DFT results

r2SCAN+rVV10 gives the 180° ferroelectric domain wall parallel to (010) in the polar orthorhombic (Pca2_1) phase of ZrO2 (with the tetragonal pattern kept and the polar layers shifted by half a cell, at -1% biaxial strain across the polar axis) (remark: not checked against measurements) a wall energy of 297.4 mJ/m², a barrier for the whole wall to move one step (with oxygen staying in its cation tetrahedron) of 39.2 mJ/m², a field that removes the barrier for the whole wall to move at 0 K (with oxygen staying in its cation tetrahedron) of 2.5 MV/cm, a change in polarization across the wall (with oxygen staying in its cation tetrahedron) of 114.3 μC/cm² and an expansion across the wall of 8 pm.

hybrid DFT (HSE06) predicts that missing O atom with H added, near the boundary of amorphous HfO2 on amorphous InGaZn4O7 (2.7 Å into the amorphous InGaZn4O7 from interface 1) (remark: one site in one model; not checked against measurements) has a binding energy (positive if bound) relative to a free H atom (charge +1 before and after) of 3.26 eV.

transition-state theory on rev-vdW-DF2//r2SCAN+rVV10 predicts that the reaction HfCp2Cl2 → Hf(C5H5)2Cl* + Cl* (HfCp2Cl2 = dichlorobis(cyclopentadienyl)hafnium) at a full inhibitor layer of (dimethylamino)trimethylsilane (bound by SiMe3(NMe2) → SiC5H14N* + ½ H2; 1.9 per nm²), less one molecule per cell, on Ru(0001) (clean surface) (1.57 nm² cell, gas at 10 Pa) (remark: not checked against measurements; from a constrained structure, not a true saddle; with estimated vibrations) has a Arrhenius activation energy of the reaction from the adsorbed state (250 °C) of 0.55 eV, a log10 of the rate constant of the reaction from the adsorbed state in s⁻¹ (250 °C) of 7.8, a log10 of the reverse rate constant in s⁻¹ (250 °C) of 7.7 and a log10 of the forward rate per site in s⁻¹, ignoring the reverse reaction (250 °C) of 4.1.

DFT (r2SCAN) gives a Zn atom (bonded to 5 O at 1.95 to 2.20 Å) in amorphous indium zinc oxide with an atomic In:Zn ratio of 1:3 (defect-free, quenched sample 3) (remark: such values missed their lab check; a learned potential made the glass) a quadrupole coupling C_Q of ⁶⁷Zn of -17.8 MHz and a field-gradient asymmetry η of 0.36.

HSE06-D3(BJ)//r2SCAN+rVV10 gives the reaction Mg* + F* + CH4(g) → Mg(CH3)* + HF(g) at a top Mg atom (originally bonded to 5 F) on (110) surface of MgF2 (1.58 nm² cell) (remark: not checked against measurements; a state may be metastable) a reaction energy of the ligand's uptake of 3.41 eV.

r2SCAN+rVV10 with HSE06 band edges gives Ag on W's site in 2H-WSe2 (space group P63/mmc) (remark: a further charge may be stable) a highest stable charge of 1 e and a lowest stable charge of -2 e.

PBEsol on HSE06 geometries predicts that a complex of the carbon self-interstitial and silicon-site aluminum (C_i–Al_Si) in 4H-silicon carbide (4H polytype, charge 0, spin 1/2, on the quasi-cubic site of Si, about Cs symmetry, nucleus: C with 3 Si at 1.85 to 1.86 Å and 1 Al at 1.94 Å, 2.84 Å from the atom with the most spin, mean of 2 alike) has an isotropic ¹³C hyperfine coupling a of 12.9 MHz, an axial ¹³C hyperfine coupling b (A∥ = a + 2b) of 1.37 MHz and a net spin on the atom (in its Voronoi cell) of 0.013 electrons.

HSE06 ΔSCF on r2SCAN+rVV10 geometries predicts that a surface Si atom (bonded to 3 O, and to O of the adsorbate; 2.3 Å below the adsorbate-free surface's top heavy atom) beside reacted O3 (turned into CH3O3 (with CH3 from the slab, on Si)) on α-cristobalite SiO2(101) surface with 4.9 Si-CH3 groups per nm² (coverage 0.61 per nm²) (remark: its lab check passed, but had no case like this; other products may be lower) has a core-level Si 2p3/2 binding energy (from the vacuum level of the adsorbate-free surface, calibrated to one measured line) of 107.73 eV and a core-level Si 2p3/2 binding-energy shift (relative to the substrate's own line) of 0.27 eV.

harmonic transition-state theory on RPBE//rev-vdW-DF2 gives the elementary step CHCHC(CHC)CHCH* + O* → CHCHC(CHC)CHC* + OH* on Ni(111) a log10 of the forward rate constant in s⁻¹ (200 °C, per site at unit coverages) of -0.8, a log10 of the forward rate constant in s⁻¹ (300 °C, per site at unit coverages) of 1.7, a log10 of the forward rate constant in s⁻¹ (400 °C, per site at unit coverages) of 3.4 and a log10 of the backward rate constant in s⁻¹ (300 °C, per site at unit coverages) of 3.2.

ωB97M-V//ωB97X-D3(BJ) gives the gas-phase dissociative electron attachment e⁻ + SnH3(OiPr) → SnH2(OiPr)⁻ + H (remark: not checked against measurements) a thermochemical threshold energy at 0 K of 0.91 eV.

scalar-relativistic r2SCAN gives an isolated neutral Al–Rb atom pair (lowest electronic state found, positive if the Rb end is positive) a dipole moment (0.5 Å apart) of 2.39 D, a dipole moment (0.6 Å apart) of 3.33 D, a dipole moment (0.7 Å apart) of 3.66 D, a dipole moment (0.8 Å apart) of 3.69 D, a dipole moment (0.9 Å apart) of 5.09 D and a dipole moment (1 Å apart) of 5.87 D.

optB88-vdW//r2SCAN+rVV10 gives the reaction C4H12NSi* + H2 → C4H13NSi + H* at a full inhibitor layer of bis(dimethylamino)dimethylsilane (bound by SiMe2(NMe2)2 + H* → SiC4H12N* + C2H7N; 3.1 per nm²) on amorphous Ta2O5 with 4.7 OH/nm² (1.27 nm² cell) (remark: r2SCAN+rVV10 missed its lab check on layers' densities and losses; from a constrained structure, not a true saddle; one patch of a glass that a learned potential made; the slab has a lower form) an activation barrier (from the adsorbed state) of 2.56 eV and a transition-state energy (relative to the separated reactants) of 2.51 eV.